First-principles data

crystal & space group & theory & remark & energy relative to the Cmmm (form 1) structure [meV/atom] \\
\hline
ordered Mg$_{0.5}$Zn$_{0.5}$O & R$\bar{3}$m, #166 & LDA (VWN) & doubtful: it includes the strain energy of another functional's geometry & -47.51 \\